First-principles data

1. ZrCr2Se8 in P-3m1: rVV10 lowest optical phonon at the zone centre (negative if imaginary) -45.62 cm⁻¹
2. Cu3Ni3Cd2 in No. 47: MACE-MPA-0 (machine-learned potential) lowest optical phonon at the zone centre (negative if imaginary) 94.36 cm⁻¹
3. Ta2PdPtGe2 in No. 26: MACE-MPA-0 (machine-learned potential) lowest optical phonon at the zone centre (negative if imaginary) 55.75 cm⁻¹
4. BiSb3P4Te4 in No. 1: r²SCAN+D3(BJ) lowest optical phonon at the zone centre (negative if imaginary) 22.93 cm⁻¹
5. TaNi4Al3 in P4/mmm: PET-OMat-S (machine-learned potential) lowest optical phonon at the zone centre (negative if imaginary) 89.44 cm⁻¹
6. PbOsF6 in No. 148: HSE06 (remark: doubtful: the run may have ended in a false, metastable or unconverged electronic or spin state) lowest optical phonon at the zone centre (negative if imaginary) -632.6 cm⁻¹
7. NbCoSi in No. 166: HSE06 lowest optical phonon at the zone centre (negative if imaginary) 166.0 cm⁻¹
8. Mo2IrCu2Pt3 in No. 25: PET-OMat-S (machine-learned potential) lowest optical phonon at the zone centre (negative if imaginary) 47.32 cm⁻¹
9. MgZn2O3 in No. 119, biaxial ε∥ = +1%, (110) plane: PBEsol lowest optical phonon at the zone centre (negative if imaginary) 114.7 cm⁻¹, mean electronic relative permittivity 4.235, long-wavelength refractive index (mean over directions) 2.058
10. Ba4CuAgSb2O8 in I4/mmm: MACE-MPA-0 (machine-learned potential) lowest optical phonon at the zone centre (negative if imaginary) -189.8 cm⁻¹
11. Y3In3ZrTe8 in No. 166: PET-OMAD-S (machine-learned potential) lowest optical phonon at the zone centre (negative if imaginary) 40.26 cm⁻¹
12. NbNi2Al5 in No. 139: PBEsol lowest optical phonon at the zone centre (negative if imaginary) 148.4 cm⁻¹
13. Al3AsS3 in No. 8: PBEsol lowest optical phonon at the zone centre (negative if imaginary) 68.50 cm⁻¹, onset of strong absorption (10 per μm) 3.367 eV, reflectance at 589 nm 22.57 %, refractive index at 589 nm 2.810, extinction coefficient at 589 nm 0.029, refractive index at 193 nm 2.040
14. Zr2AuAl in No. 139: MACE-MPA-0 (machine-learned potential) lowest optical phonon at the zone centre (negative if imaginary) 83.42 cm⁻¹
15. ordered YLiSe0.75S0.25Te in No. 6: PBEsol lowest optical phonon at the zone centre (negative if imaginary) 47.38 cm⁻¹
16. HfAlGa2 in No. 123: r2SCAN lowest optical phonon at the zone centre (negative if imaginary) 104.8 cm⁻¹
17. SnSi5 in No. 156: PET-OMat-S (machine-learned potential) lowest optical phonon at the zone centre (negative if imaginary) 41.95 cm⁻¹
18. BaAgCuSb2 in P4/nmm: PBEsol lowest optical phonon at the zone centre (negative if imaginary) 33.04 cm⁻¹
19. GaAl5P6 in No. 157: PBEsol lowest optical phonon at the zone centre (negative if imaginary) 92.30 cm⁻¹, mean electronic relative permittivity 8.733, long-wavelength refractive index (mean over directions) 2.955, birefringence (extraordinary less ordinary index) 0.063
20. Sn2HfO4 in No. 135: MACE-MPA-0 (machine-learned potential) lowest optical phonon at the zone centre (negative if imaginary) 49.24 cm⁻¹
21. NbW6Al in No. 166: PET-OMat-S (machine-learned potential) lowest optical phonon at the zone centre (negative if imaginary) 101.9 cm⁻¹
22. Pd5Hg in No. 123: PET-OMAD-S (machine-learned potential) lowest optical phonon at the zone centre (negative if imaginary) 66.42 cm⁻¹
23. Hf3Mn2Ag in No. 123: SevenNet-l3i5 (machine-learned potential) lowest optical phonon at the zone centre (negative if imaginary) 38.30 cm⁻¹
24. As4Te2S in R-3m: rVV10 lowest optical phonon at the zone centre (negative if imaginary) 26.58 cm⁻¹
25. Cs2HfO3 in No. 14: r²SCAN+D3(BJ) lowest optical phonon at the zone centre (negative if imaginary) 16.12 cm⁻¹
26. Hf4Pt4TlInSb2 in No. 82: PET-OMat-S (machine-learned potential) lowest optical phonon at the zone centre (negative if imaginary) 78.83 cm⁻¹
27. HfMoNb in No. 129: PET-OMAD-S (machine-learned potential) lowest optical phonon at the zone centre (negative if imaginary) 51.53 cm⁻¹
28. InGaAlSb3 in No. 8, -3% strain applied along the [001] axis: SevenNet-0 (machine-learned potential) lowest optical phonon at the zone centre (negative if imaginary) 49.39 cm⁻¹
29. Hf3Cr2C2N3 in No. 107: PET-OMat-S (machine-learned potential) lowest optical phonon at the zone centre (negative if imaginary) 66.68 cm⁻¹
30. LaTlSeTe in No. 160: PBEsol lowest optical phonon at the zone centre (negative if imaginary) 45.61 cm⁻¹, mean electronic relative permittivity 9.120, long-wavelength refractive index (mean over directions) 3.020
31. TiNi2 in No. 71: SevenNet-l3i5 (machine-learned potential) (remark: doubtful: it relaxed to a cell whose proportions differ from the given one's by over 8%) lowest optical phonon at the zone centre (negative if imaginary) 193.6 cm⁻¹
32. B6As5Sb in No. 6: PET-OMat-S (machine-learned potential) lowest optical phonon at the zone centre (negative if imaginary) 103.4 cm⁻¹